Computed values

Calculations on the reaction MoCp2Cl2(g) + 6 H2(g) → Mo(s) + 5 C2H4(g) + 2 HCl(g) with optB88-vdW//rev-vdW-DF2 (remark: this method missed its lab check, putting depositions too far uphill) yield an electronic contribution to the reaction energy of 0.96 eV, a reaction free energy ΔG(T = 200 °C, pi = 1 bar for each gas) of 0.57 eV, a reaction free energy ΔG(T = 300 °C, pi = 1 bar for each gas) of 0.36 eV and a reaction free energy ΔG(T = 400 °C, pi = 1 bar for each gas) of 0.17 eV.
Calculations on the reaction 2 [RuF5]2(g) + 16 SiH3Cl(g) → Ru4Si3(s) + 5 SiF4(g) + 8 SiCl2(g) + 24 H2(g) with RPBE//rev-vdW-DF2 (remark: this method missed its lab check, putting depositions too far uphill) yield an electronic contribution to the reaction energy of -30.67 eV.
With optB88-vdW//rev-vdW-DF2, we obtain for the reaction Ni(tmeda)Cl2(g) + 1/2 CH3OH(g) → Ni(s) + tmeda(g) + 1/2 CO(g) + 2 HCl(g) (tmeda: tetramethylethylenediamine) (remark: this method missed its lab check, putting depositions too far uphill) an electronic contribution to the reaction energy of 1.58 eV, a reaction free energy ΔG(T = 200 °C, pi = 1 bar for each gas) of -0.23 eV, a reaction free energy ΔG(T = 300 °C, pi = 1 bar for each gas) of -0.54 eV and a reaction free energy ΔG(T = 400 °C, pi = 1 bar for each gas) of -0.85 eV.
With RPBE//rev-vdW-DF2, we obtain for the reaction AlH(CH3)2(g) → 1/4 Al4C3(s) + H2(g) + 5/4 CH4(g) (remark: this method missed its lab check, putting depositions too far uphill) an electronic contribution to the reaction energy of -0.99 eV, a reaction free energy ΔG(T = 200 °C, pi = 1 bar for each gas) of -1.39 eV, a reaction free energy ΔG(T = 300 °C, pi = 1 bar for each gas) of -1.45 eV and a reaction free energy ΔG(T = 400 °C, pi = 1 bar for each gas) of -1.52 eV.